Simulation summary

We ran AM05 on CoWP (space group Pnma) (uniaxially strained by -0.5% along [010]) and found that its DOS near E<sub>F</sub> (about ±0.4 eV) is 0.613 states/eV per atom.
We ran GFN1-xTB (tight binding) on NbW<sub>3</sub>Se<sub>8</sub> (space group Imm2) and found that its DOS near E<sub>F</sub> (about ±0.4 eV) is 0.303 states/eV per atom.
When TaW<sub>3</sub>Si<sub>8</sub> (space group C2/m) (uniaxially strained by +2% along [100]) is calculated with DFT (LDA), the DOS near E<sub>F</sub> (about ±0.4 eV) is 0.220 states/eV per atom.
We ran DFT-PBE on ZrCrO2 (space group P-6) and found that its DOS near E<sub>F</sub> (about ±0.4 eV) is 0.645 states/eV per atom, its spin polarization near the Fermi level is 53.27 % and its maximum local spin moment is 2.901 μ_B.
We ran rSCAN on NaLaVO<sub>4</sub> (space group I4mm) (without spin polarization) (remark: doubtful) and found that its DOS near E<sub>F</sub> (about ±0.4 eV) is 0.448 states/eV per atom.
When PtCo<sub>7</sub>Si<sub>4</sub> (space group Pmm2) is calculated with DFT-PBE, the DOS near E<sub>F</sub> (about ±0.4 eV) is 0.949 states/eV per atom, the spin polarization near the Fermi level is -11.66 % and the maximum local spin moment is 0.406 μ_B.
We ran DFT-PBEsol on Fe2NiB (space group I-4) and found that its DOS near E<sub>F</sub> (about ±0.4 eV) is 0.909 states/eV per atom, its spin polarization near the Fermi level is -20.14 % and its maximum local spin moment is 1.858 μ_B.
We ran revPBE+D3(BJ) on Sr<sub>5</sub>Bi<sub>3</sub> (space group P6<sub>3</sub>/mcm) and found that its DOS near E<sub>F</sub> (about ±0.4 eV) is 0.311 states/eV per atom.
When WVO<sub>4</sub> (space group P-42<sub>1</sub>m) is calculated with rVV10+U, the DOS near E<sub>F</sub> (about ±0.4 eV) is 0.269 states/eV per atom, the spin polarization near the Fermi level is -63.48 % and the maximum local spin moment is 1.460 μ_B.
We ran DFT (LDA) on NbWMo2S8 (space group Pmm2) (+4.5% shear strain between [100] and [001]) and found that its DOS near E<sub>F</sub> (about ±0.4 eV) is 0.295 states/eV per atom.
When Ni<sub>8</sub>In<sub>3</sub>Bi (space group P-6m2) (pressurized to 1.5 GPa) is calculated with DFT-PBE, the DOS near E<sub>F</sub> (about ±0.4 eV) is 0.735 states/eV per atom.
When Si<sub>6</sub>C<sub>5</sub>Ge (space group P3m1) (pressurized to 4.5 GPa) is calculated with DFT-PBE, the DOS near E<sub>F</sub> (about ±0.4 eV) is 0.138 states/eV per atom.
We ran DFT (LDA) on Ni4In7Sb (space group R3m) and found that its DOS near E<sub>F</sub> (about ±0.4 eV) is 0.410 states/eV per atom.
We ran SCAN on Mo10Ge3Si3 (space group Fmm2) (-2.4% uniaxial strain along [100]) and found that its DOS near E<sub>F</sub> (about ±0.4 eV) is 0.558 states/eV per atom.
When ordered Sn<sub>0.5</sub>Ge<sub>0.5</sub>Se<sub>2</sub> (space group P2<sub>1</sub>/c) (+1.6% uniaxial deformation along [010], cell otherwise fixed) is calculated with DFT-PBEsol (remark: doubtful), the DOS near E<sub>F</sub> (about ±0.4 eV) is 0.219 states/eV per atom.
We ran DFT-PBEsol on RuCo<sub>2</sub>NiSi<sub>8</sub> (space group Pmmm) and found that its DOS near E<sub>F</sub> (about ±0.4 eV) is 0.338 states/eV per atom, its Hill shear modulus is 64.61 GPa and its Hill-averaged Young's modulus is 173.8 GPa.
We ran optB88-vdW on InAu<sub>3</sub>O<sub>2</sub> (space group Pmma) (remark: doubtful: it relaxed to a cell whose proportions differ from the given one's by over 8%) and found that its DOS near E<sub>F</sub> (about ±0.4 eV) is 0.213 states/eV per atom.
When Nb<sub>3</sub>Si (space group P4<sub>2</sub>/n) (lattice fixed to that of Zr<sub>3</sub>Si) is calculated with DFT-r2SCAN, the DOS near E<sub>F</sub> (about ±0.4 eV) is 0.806 states/eV per atom.
When Zr<sub>2</sub>TiMoS<sub>8</sub> (space group P2/m) (uniaxially strained by -1% along [100]) is calculated with DFT (LDA), the DOS near E<sub>F</sub> (about ±0.4 eV) is 0.400 states/eV per atom.
When ordered Zr<sub>0.5</sub>Ti<sub>0.5</sub>Si (space group Pmc2<sub>1</sub>) is calculated with TPSS, the DOS near E<sub>F</sub> (about ±0.4 eV) is 0.380 states/eV per atom.
When Pt<sub>10</sub>AuAlP<sub>2</sub> (space group Pmmm) is calculated with AM05 (remark: doubtful), the DOS near E<sub>F</sub> (about ±0.4 eV) is 0.461 states/eV per atom.
We ran PBE+SOC on SrScCu10 (space group P6/mmm) (at 16 GPa) and found that its DOS near E<sub>F</sub> (about ±0.4 eV) is 0.469 states/eV per atom.
When NbVO4 (space group Pmn21) is calculated with DFT-PBEsol, the DOS near E<sub>F</sub> (about ±0.4 eV) is 0.445 states/eV per atom, the spin polarization near the Fermi level is 65.04 % and the maximum local spin moment is 1.599 μ_B.
We ran DFT-PBE on Hf<sub>2</sub>Zr<sub>4</sub>C<sub>3</sub>N<sub>3</sub> (space group C2/m) (+2.4% (100) biaxial strain, out-of-plane dimension fixed) and found that its DOS near E<sub>F</sub> (about ±0.4 eV) is 0.261 states/eV per atom, its E<sub>strained</sub> − E<sub>unstrained</sub> is 24.86 meV atom⁻¹ and its direction-averaged in-plane stress σ<sub>ip</sub> (positive for tension) is 12.78 GPa.